Calculated properties

When an extra Ni atom in amorphous LaAlO3 (charge +2, mean over cells' lowest sites) is calculated with r²SCAN (remark: this method missed its lab check; a learned potential made the glass), the first-neighbour distance of the Ni atom is 1.89 Å.
We ran r²SCAN on an interstitial nickel impurity in amorphous hydrogenated silicon-rich nitride (SiN:H, 13% H) (charge +1, mean over cells' lowest sites) (remark: this method missed its lab check; the glass is a bond-switching model) and found that its first-neighbour distance of the Ni atom is 1.58 Å.
We ran RPBE on Ni on Fe's site at the 1/2⟨111⟩ edge dislocation in Fe (Im-3m) (Burgers vector 1/2⟨111⟩, line along ⟨112⟩, glide plane (110), one defect per 7.0 Å of line) and found that its shortest interatomic distance to Ni in the bulk crystal is 2.49 Å and its Löwdin charge of Ni in the bulk is 0.30 e.